DFT results

GaP, platinum dopant on a gallium site, charge +1, spin 1, about Cs symmetry, nucleus: P with 4 Ga at 2.35 to 2.36 Å, 5.96 Å from the atom with the most spin, mean of 2 alike by DD-PBE0 on HSE06 geometries (remark: the ground state is unsure; the isotropic part lacks core polarization) => isotropic component of the phosphorus-31 hyperfine tensor 15.7 MHz, ³¹P anisotropic hyperfine coupling constant b (A∥ = a + 2b) 7.55 MHz